First-principles data

O vacancy with added H near the amorphous La$_2$O$_3$/amorphous HfO$_2$ interface, in the amorphous HfO$_2$, 0.5 Å away from interface 1 | HISS (remark: one site in one model; the passivant doesn't stay bonded at the defect; includes a wider rearrangement of the stack; the same calculation in HSE06 missed its lab check) | trap energy E$_T$ − E$_V$ for the +3/+1 transition, with respect to the a-La$_2$O$_3$ valence band: 3.15 eV
O-vacancy defect near the interface of an amorphous La$_2$O$_3$ film on amorphous SiO$_2$, in the amorphous La$_2$O$_3$, 1.8 Å away from interface 1 | DFT-HSE06 (remark: one site in one model; a metastable level; the glass itself may hold the carrier; a nearby site is lower; a lower state of another sort isn't counted; this method missed its lab check) | trap energy E$_T$ − E$_V$ for the +1/0 transition, with respect to the a-La$_2$O$_3$ valence band: 4.18 eV